Calculated properties

[r²SCAN+rVV10] unsupported (011) nanosheet comprising 8 cationic layers of orthorhombic Pca21-Hf₀.₅Zr₀.₅O₂, adsorbed OH⁻/H⁺ pairs at 1 per 37 Å² (anion on the positive face, cation on the negative), alternately stacked Hf and Zr planes, polar direction parallel to c (remark: not checked against measurements): mean bond length in cation plane 7 from the P+ surface = 2.146 Å, mean bond length in cation plane 8 from the P+ surface = 2.087 Å